At the the study of adsorption in HSE06+D4 (starting from r2SCAN's structures) level, the (001) surface of Ca3Al2O6 in I4/mmm shows a ΔE<sub>ads</sub> of F (HSE06-D4) of 1.54 eV.
At the the study of adsorption in HSE06+D4 (starting from r2SCAN's structures) level, the (100) surface of ScAlO3 in C2/m shows a ΔE<sub>ads</sub> of F (HSE06-D4) of 2.33 eV.
According to the study of adsorption in HSE06+D4 (starting from r2SCAN's structures), the (0001) surface of SrZnHf2O6 in R-3 has a ΔE<sub>ads</sub> of F (HSE06-D4) of 2.45 eV.
At the the study of adsorption in HSE06+D4 (starting from r2SCAN's structures) level, the (101) surface of Sr5Ga6O14 in P21/c shows a ΔE<sub>ads</sub> of F (HSE06-D4) of 1.17 eV.
According to the study of adsorption in HSE06+D4 (starting from r2SCAN's structures), the (001) surface of Ba3Hf2O7 in I4/mmm (slab: large) has a ΔE<sub>ads</sub> of F (HSE06-D4) of 0.89 eV.
According to the study of adsorption in HSE06+D4 (starting from r2SCAN's structures), a (001)-oriented Ba<sub>3</sub>O<sub>7</sub>Zr<sub>2</sub> surface in No. 139 has a ΔE<sub>ads</sub> of F (HSE06-D4) of 0.83 eV.
At the the study of adsorption in HSE06+D4 (starting from r2SCAN's structures) level, a (100)-oriented CdHf<sub>2</sub>O<sub>6</sub>Sr surface in No. 137 shows a ΔE<sub>ads</sub> of F (HSE06-D4) of 0.27 eV.
According to the study of adsorption in HSE06+D4 (starting from r2SCAN's structures), a (100)-oriented Ca<sub>2</sub>O<sub>8</sub>Zr<sub>3</sub> surface in No. 12 (slab: large) has a ΔE<sub>ads</sub> of F (HSE06-D4) of 1.93 eV.